DFT-r2SCAN run on SrSiTeO6 (P-31c) finished: calculated band gap = 4.30 eV